DFT results

Q: What does LDA give for Ba2AuSe (0 1 0) (Pmmn) (13.1 Å thick)?
A: The calculated VBM–CBM gap is 0.00 eV.

Task: estimate the PBEsol result for the (10-10) surface of ScMoO2 (R-3m) (3.5 Å film).
Answer: calculated VBM–CBM gap 0.00 eV